DFT results

high-temperature clinoenstatite (magnesium metasilicate), -1% axial strain in the [001] direction | PBE+D3 | computed Eg: 4.5 eV; vs experiment: unstrained MgSiO3 (enstatite, Pbca): band gap = 8.8 eV (300 K, normal-incidence specular reflectance)
Ge1 O8 Si2 Zr1 (space group P3), at 8 GPa | PBE0@PBE | computed Eg: 7.3 eV
bismuth(III) bromide (space group P-31m) | LDA | computed Eg: 2.4 eV
S3 Te1 Zr2 (space group P3m1), ε_biax = +1.5% in the (0001) plane | PBE+rVV10L | computed Eg: 0.0 eV
S5 Se3 Ti4 (space group P3m1) | optB88-vdW | computed Eg: 0.0 eV
SnMgO2, sheet, +2% biaxial strain in its plane | PBEsol | computed Eg: 2.3 eV
lithium tantalum niobium oxide Li2TaNbO6 (space group R-3), -0.75% axial strain in the [0001] direction | HSE06@PBE | computed Eg: 4.7 eV
rhombohedral moly disulfide, ε_biax = +1.5% in the (0001) plane | HSE06@PBE | computed Eg: 1.1 eV
caesium bromide (space group Fm-3m), using the CsCl cell parameters | GW (G0W0@PBE) | computed Eg: 6.9 eV; vs experiment: unstrained CsBr (CsCl type, Pm-3m): band gap = 7.3 eV (mostly low-temperature values)
red copper oxide (space group R-3m) | PBE+D3 | computed Eg: 1.0 eV; vs experiment: Cu2O (cuprite, Pn-3m): band gap = 2.1 eV
Cd2HgS3 (space group Imm2) | HSE06@PBE | computed Eg: 1.5 eV
cadmium mercury zinc selenide CdHgZn2Se4 (space group P3m1) | vdW-DF-cx | computed Eg: 0.0 eV